First-principles data

cubic Y2O3
functional: HSEsol
energy of formation: -3.8 eV per atom
lab value: formation enthalpy = -3.9494 eV/atom (298 K)